Computed values

1. monoclinic zirconia, H at an interstitial site neighboring substitutional Hf on the Zr site, charge +1, atom: Zr with 7 O at 2.04 to 2.25 Å, 2.7 Å from the defect: r2SCAN meta-GGA ground-state Bader charge of Zr 2.67 e, shift in the QTAIM atomic charge of Zr from its value in the defect-free crystal 0.01 e